Computed values

compound & case & functional & remark & core-level C 1s binding-energy shift (relative to C bonded to H, 2 C and Hf in gaseous HfCp2Cl2) [eV] & initial-state part of the C 1s shift (relative to C bonded to H, 2 C and Hf in gaseous HfCp2Cl2) [eV] & final-state (screening) part of the C 1s shift (relative to C bonded to H, 2 C and Hf in gaseous HfCp2Cl2) [eV] \\
\hline
(101) surface of α-cristobalite SiO$_2$ with a single-silanol density of 4.9 nm⁻² & C atom (in C10H10ClHf; bonded to H, 2 C and Hf; one of 10 alike) of the adsorbed product of the step O-H* + HfCp2Cl2 → O-Hf(C5H5)2Cl* + HCl, at a coverage of 0.61/nm² & r2SCAN ΔSCF on r2SCAN+rVV10 geometries & not checked against measurements; the product may have lower forms & -0.01 & 0.56 & -0.57 \\